Computed values

## alpha-PbO2 (space group Pbcn), Ge substituting for Pb, 1 in 8
PBEsol results
substitution energy E_sub: -1.90 eV

## lanthanum stannate (space group #227), Ti(La) center, 1 in 8
PBEsol results
substitution energy E_sub: 2.93 eV

## hafnium titanium gallium carbide HfTiGaC (space group #164), Ge(C) center (next to 6 Ti), 1 in 8
MS1 results
remark: doubtful: it includes the strain energy of another functional's geometry
substitution energy E_sub: 2.80 eV

## Hg2STe (space group #122), Br(S) center, 1 in 8
HSE06 results
remark: doubtful: the k-mesh, or the interpolation on it, may be too coarse
substitution energy E_sub: -0.06 eV